MACE-MPA-0 (machine-learned potential) predicts that monoclinic MgCuO2 (Cm, monoclinic) (remark: without LO-TO splitting) has a highest optical phonon frequency at Γ of 523 cm-1. r2SCAN+D3(BJ) predicts that SrCaO2 (Pnma) (remark: doubtful: it includes the strain energy of another functional's geometry) has a heat of formation of -3.08 eV atom⁻¹.